Computed values

| crystal | symmetry | measured | theory | result |
|---|---|---|---|---|
| Sc2Ir5AlB2 | P4/mbm | - | PBE | crystal density 13.55 g/cm^3; signed distance to the hull of all other phases (positive above) -106 meV per atom; cohesive energy (E_coh) 7.00 eV atom⁻¹; DOS at E_F 0.14 per eV per atom |
| Rb2KMoF6 | Fm-3m | density 3.92 g/cm³ (elpasolite, powder) | r2SCAN+U | crystal density 3.72 g/cm^3 |